* Mg2SeCl2 (P-3m1, #164): PET-OMAD-S+D3(BJ) (machine-learned potential) lowest q = 0 optical phonon frequency ν_opt (minus sign if imaginary) 101.7 cm⁻¹, average κL at 300 K 4.534 W/(m K), κL (⊥ c, 300 K) 6.128 W/(m K), c-axis component of the lattice thermal conductivity tensor at 300 K 1.346 W/(m K), Tr(κL)/3 at 300 K with zero isotopic mass variance 4.630 W/(m K)